First-principles data

Crystal; Case; Functional; Remark; Result
clean (0001) face of Al2O3 in the alpha phase; "surface O atom (bonded to 3 Al, and to Si of the adsorbate; 0.1 Å below the adsorbate-free surface's top heavy atom; one of 3 alike) beside reacted SiF2 (split into Si (on O) and 2 × F (on Al)), areal coverage of 0.73 per square nanometer"; HSE06 ΔSCF on r²SCAN+rVV10 geometries; "its lab check passed, but had no case like this; other products may be lower"; "O 1s core-level binding energy (CLBE, from the surface's pre-adsorption vacuum level, aligned to one measured peak) 536.28 eV; EB(O 1s) − EB(substrate O 1s) 1.05 eV"
amorphous HfO2 with 6.7 OH/nm²; "reaction Ru(tmm)(CO)3 → Ru(tmm)(CO)2* + CO (Ru(tmm)(CO)3 = tricarbonyl(trimethylenemethane)ruthenium) at a full inhibitor layer of acetylacetone (enol) (bound by Hacac + OH* → C5H7O2* + H2O; 3.3 per nm²), A = 1.19 nm², P = 10 Pa"; transition-state theory on optB88-vdW//r²SCAN+rVV10; "not checked against measurements; from a constrained structure, not a true saddle; one patch of a glass that a learned potential made; the final products' energy is unknown; with estimated vibrations"; "log10 of the net rate per site in s⁻¹ at 150 °C, ignoring competing reactions -41.5; log10 of the net rate per site in s⁻¹ at 250 °C, ignoring competing reactions -33.7; log10 of the net rate per site in s⁻¹ at 350 °C, ignoring competing reactions -28.3"
amorphous InGaZnO4 (cooled at 3 K/ps); "In atom (bonded to 6 O; 3.70 Å from the defect) at an O vacancy (charge +2; the missing O was bonded to 2 Ga and 1 Zn; nearest metals Ga at 1.9 Å, Ga at 2.0 Å, Zn at 2.7 Å, Zn at 2.8 Å and Zn at 3.2 Å)"; HSE06 on r²SCAN geometries; "such values missed their lab check, which had only other elements; a learned potential made the glass"; ¹¹⁵In NQCC (C_Q) 188 MHz
an extra Cu atom in organosilicate glass (SiCOH) with two methyl groups to three Si; charge 0, mean over cells; r²SCAN+rVV10 on r²SCAN geometries; "not checked against measurements; the glass is a bond-switching model; charge or spin leaves the guest in some cells; a lower path may be missing"; barrier for 10 Å migration out of its deepest site 1.18 eV
silicon; oxygen–carbon complex (O_i–C_Si), charge 0, Cs symmetry, local vibrational mode: the highest of 5, an asymmetric Si-O-Si stretch; PBEsol at r²SCAN's lattice; -; harmonic wavenumber for a supercell of 64 lattice sites with single-k-point sampling 1087 1/cm
gas-phase dissociative electron attachment e⁻ + MoOCl(OEt) → MoOCl⁻ + OEt; -; r²SCAN-D4//ωB97X-D3(BJ); "not checked against measurements; a ground state's spin is unsure; a structure keeps a stray imaginary mode"; thermochemical threshold Eth(0 K) 2.75 eV
amorphous ternary oxide containing gallium and zinc in a mole ratio of 5 to 1; "O atom (bonded to 3 Ga; 2.12 Å from the defect) at an O vacancy (charge +2; the missing O was bonded to 2 Ga and 1 Zn; nearest metals Ga at 2.0 Å, Zn at 2.4 Å, Ga at 2.9 Å, Ga at 3.0 Å and Ga at 3.1 Å)"; r2SCAN meta-GGA; "not checked against measurements; a learned potential made the glass; includes a lasting rearrangement of the glass; without the cell's charged background, about 0.2 eV higher per unit of positive charge; with the core hole its sign may differ"; "O 1s BE shift (initial state only) vs. mean O BE of the defect-free film 0.56 eV; initial-state O 1s core-level shift (CLS) from the same atom's binding energy in the pristine structure 0.45 eV"
O-covered W(110) at a coverage of 4.7 O atoms/nm², starting from the clean surface; 0.85 nm² slab cell; r²SCAN+rVV10; -; "mean net atomic charge (Bader) before modification, surface W that gains 1 added O neighbours -0.07 e; Q_Bader (mean, after modification) of surface W bonded to 1 added O 0.32 e; initial mean bond distance to back-bonded W neighbors, intact bonds, for surface W that takes up 1 added O 2.717 Å; mean interatomic distance along intact W–W back bonds in the modified surface, for surface W binding 1 added O 2.731 Å"
hydrogenated amorphous silicon carbide (SiC:H) with 42% H (modelled as Si40C44H60); one CH4 molecule; PBE0-D3(BJ) on r²SCAN+rVV10 geometries; "not checked against measurements; the glass is a bond-switching model"; solution energy at the most stable site (relative to the free gas, negative if bound, median of 5 cells) 0.01 eV
amorphous Ga2O3; "O atom (bonded to 3 Ga; 2.95 Å from the defect) at an O vacancy holding two H (charge +2; as one H on metal and a hydroxyl; the missing O was bonded to 3 Ga; nearest metals Ga at 1.8 Å, Ga at 1.8 Å, Ga at 2.6 Å, Ga at 3.1 Å and Ga at 3.5 Å)"; r2SCAN meta-GGA; "such values missed their lab check; a learned potential made the glass"; "¹⁷O NMR quadrupolar coupling parameter C_Q 4.93 MHz; EFG tensor asymmetry 0.68"
gaseous AlCl(NiPr2); name: chloro(diisopropylamido)aluminium; binary-encounter-Bethe (BEB) theory on Hartree-Fock orbitals with an ωB97M-V threshold; not checked against measurements; "Maxwellian-averaged ionization rate coefficient at an electron temperature of 2 eV 7.4e-16 m³/s; Maxwellian-averaged ionization rate coefficient at an electron temperature of 3 eV 5.1e-15 m³/s; Maxwellian-averaged ionization rate coefficient at an electron temperature of 5 eV 3.1e-14 m³/s; Maxwellian-averaged ionization rate coefficient at an electron temperature of 10 eV 1.6e-13 m³/s"
Σ17 (223)/[1-10] symmetric tilt GB in B1-TiN; -; r2SCAN meta-GGA; not checked against measurements; ideal work of separation 3.71 J m⁻²
hydroxylated (0001) slab of wurtzite ZnO (bridging OH: 5.6 nm⁻²); "surface Zn atom (bonded to 4 O; 1.2 Å below the adsorbate-free surface's top heavy atom; one of 3 alike) beside the adsorbed product of the step O-H* + GaEt3 → O-GaEt2* + C2H6, areal coverage of 0.92 per square nanometer"; r²SCAN+rVV10; "the slab has an unscreened polarization field; the product may have lower forms"; "smallest bonded Zn–O distance 1.96 Å; max. Zn-O bond distance 2.06 Å"
amorphous Si3N4 with 4.3 NH2 and 4.3 NH per nm²; "HfCl4 adsorbed on a full inhibitor layer of benzoic acid (bound by PhCOOH + NH2* → C7H5O2* + NH3; 4.3 per nm²), 1.16 nm² cell"; HSE06-D3(BJ)//r²SCAN+rVV10; "not checked against measurements; one patch of a glass that a learned potential made; the slab has a lower form"; E_ads of the molecule (negative = bound) -0.51 eV
Ti(CH3)* ⟶ Ti* + CH3* dissociation on the Al-terminated (110) facet of Al3Ti; -; harmonic transition-state theory on r²SCAN+rVV10//rev-vdW-DF2; the same calculation in rev-vdW-DF2 missed its lab check on barriers; "base-10 logarithm of the forward reaction rate constant in s⁻¹ at 200 °C 3.0; base-10 logarithm of the forward reaction rate constant in s⁻¹ at 300 °C 4.7; base-10 logarithm of the forward reaction rate constant in s⁻¹ at 400 °C 6.0; log10 kb (s⁻¹ per site, unit coverages) at 300 °C 9.7"
gas-phase ligand exchange Ir(C2H4)2Cp + AlH3 → IrH(C2H4)2 + AlH2Cp; -; ωB97X-D3(BJ); -; "r_Ir–H (new bond in product 1) 1.53 Å; Mayer bond order of the new Ir-H bond in the first product 1.01; partial atomic charge (Hirshfeld) on Ir in product 1 0.20 e; new Al–C bond length in the second product 2.23 Å; Mayer bond order (MBO) of the newly formed Al–C bond in the second product 1.88; Hirshfeld (stockholder) charge on the second product's Al atom 0.40 e"
bromellite (beryllia); germanium on the beryllium site (Ge_Be), at the chemical-potential limit giving the lowest formation energy, Δμ(Ge) = 0 eV, Δμ(Be) = -3.18 eV (elemental references); r²SCAN with HSE06 band edges; "not converged with the cell's size; an unsure finite-size correction; not checked against measurements"; E_form at the VBM (q = -4) 37.60 eV
the third transition state in the aqueous cleavage of the Si-O bond of Si(OH)2F-OSiH3 (a cluster model of SiO2) by water (helped by H3PO4); "3 further explicit waters, etchant at 1 mol/L, associative path; at this point: H transfer"; B3LYP-D4/C-PCM; -; "r(Si–O_leaving) 1.840 Å; magnitude of the imaginary vibrational frequency 594 1/cm"
one Na atom on a perfect, vacancy-free 1T-SnS2 ML sheet (freestanding); at its landing site; r²SCAN+rVV10; the spin state depends on the k-mesh; "Hirshfeld atomic spin moment, Na 0.01 Bohr magnetons; total magnetisation 1 Bohr magnetons"
Cu + As system (two neutral atoms in free space); As → Cu (at rest), vs. E_lab, classical scattering on the repulsive part of V(r), lowest state found; scalar-relativistic r²SCAN; not checked against measurements; "nuclear stopping cross-section εn at an incident energy of 218 eV 388 eV Å²; nuclear stopping cross-section εn at an incident energy of 654 eV 750 eV Å²; nuclear stopping cross-section εn at an incident energy of 2179 eV 1370 eV Å²; nuclear stopping cross-section εn at an incident energy of 6537 eV 2100 eV Å²"
(-1 1 11)//(-7 7 5) asymmetric tilt boundary between CsCl-type RuAl grains misoriented by 55.9° about [110]; -; PBEsol + Landauer transport; "the same calculation in r2SCAN missed its lab check on pure metals' clean boundaries; a form of nearly equal energy has another resistance"; "resistance–area product (RA) 1.13 fΩ m²; average electron reflection coefficient, incident from the (-1 1 11) grain 58.6 %; average electron reflection coefficient, incident from the (-7 7 5) grain 61.5 %; G/A (Landauer) 0.5314 ×10¹⁵ S/m²"
gaseous Ir(OMe); name: methoxoiridium; ωB97M-V//ωB97X-D3(BJ); a ground state's spin is unsure; "Ir 5d weight in the excess-electron MO of the relaxed anion 91 %; Ir 6s weight in the excess-electron MO of the relaxed anion 7 %; r.m.s. radius of the attached electron's orbital in the geometry-optimised anion 1.2 Å"
single Ir adatom on Rh_1ML/Ir(111) (pseudomorphic); -; DFT (PBEsol); "the same calculation in r2SCAN+rVV10 missed its lab check on metal adatoms; the added element's arrangement is assumed"; E_ads (vs. isolated atom, negative = bound) -5.775 eV
an interstitial H2 molecule in amorphous In-Zn oxide (In:Zn = 2:1); mean over sites beside voids; r2SCAN meta-GGA; "a learned potential made the glass; not checked against measurements; only 4 of 8 sites gave a value"; "lowest single-hop barrier (charge 0, from one H on metal and a hydroxyl to H2) 0.59 eV; barrier height of the easiest single hop taking H2 to one H on metal and an OH group, charge state 0 0.54 eV; minimum energy barrier for one H2 hop to another site at charge 0 0.89 eV"
amorphous In-Ga oxide (In:Ga = 1:2); H on metal at an O vacancy holding one H (charge +1); LAK on r²SCAN geometries; "such values missed their lab check, which had only other elements; a learned potential made the glass; some sites include a lasting rearrangement of the glass"; "site-averaged ²H NMR quadrupolar coupling magnitude C_Q (6 sites) 0.057 MHz; minimum magnitude of the ²H quadrupolar coupling constant C_Q over 6 sites 0.041 MHz; upper end of the range of ²H C_Q magnitudes at 6 sites 0.071 MHz; standard deviation (1σ) of the magnitude of the ²H quadrupolar coupling constant C_Q over 6 sites 0.011 MHz"
amorphous 1:4:1 indium-gallium-zinc oxide; "Zn atom (bonded to 4 O; to 5 O without the defect; 3.74 Å from the defect) at an O vacancy holding one H (charge +1; as H on metal; the missing O was bonded to 3 Ga; nearest metals Ga at 1.8 Å, Ga at 2.3 Å, Ga at 2.8 Å, Ga at 3.0 Å and Ga at 3.1 Å)"; LAK on r²SCAN geometries; "such values missed their lab check; a learned potential made the glass"; nuclear quadrupole coupling constant C_Q of ⁶⁷Zn -8.2 MHz
MoCl5 on OH-terminated 4H-SiC(0001), all top-layer Si dangling bonds capped by OH; not dissociated, surface concentration 1.02E14 cm-2; HSE06-D3//r²SCAN+rVV10; "not checked against measurements; the gap nearly closes, so it's sensitive to the cell and method; an idealized termination"; adsorbate binding energy Eb (more negative = stronger binding) -0.61 eV
all-amorphous HfO2-on-InGa3Zn2O8 stack; mean line of the regular Ga atoms inside the amorphous InGa3Zn2O8 in a stack; PBEsol ΔSCF on HSE06 geometries; one small model of the interface; offset of the Ga 2p binding energy, referenced to the amorphous InGa3Zn2O8 VBM, from the vacuum-referenced value for GaCl3 vapor -10.03 eV
reaction of Si(OH)3–NHBH2 (model compound for SiBN) with HF and the H3O⁺ ion that cleaves the Si–N linkage in water; 3 additional explicit water molecules, 1 M preassociated etchant, associative pathway; r²SCAN-D4/SMD//B3LYP-D4; this method missed its lab check; ΔGPC relative to isolated reactants (T = 25 °C) -47.7 kJ mol⁻¹
initially bare CoSi2(111), ending in a Si-Co-Si trilayer, after adsorbing 16.4 F per nm²; removal of one surface atom as Co(g), 1.10 nm² slab cell; RPBE//r²SCAN+rVV10; "not checked against measurements; a rebuilt layer, which a real surface needn't reach; an upper bound; r2SCAN+rVV10's magnetism here may be an artefact"; removal energy of the most easily removed site found, with surface species providing any ligands 4.16 eV
TaCl3_ads → TaCl2_ads + Cl_ads on silicon-terminated TaSi2(10-12); -; harmonic transition-state theory on rev-vdW-DF2; "this method missed its lab check on barriers; the saddle is mainly another motion than the bond's breaking"; "log10 kb (s⁻¹ per site, unit coverages) at 300 °C 8.4; reactive sticking coefficient at 300 °C (log10) 0.0"
gaseous P(vinyl)Cl2; -; PBE0-D3(BJ); -; "P-L bond length (L bound through C) 1.803 Å; P-L bond length (L bound through Cl) 2.063 Å; q_IAO of the central P 0.68 e; net Bader charge on the P center 1.66 e"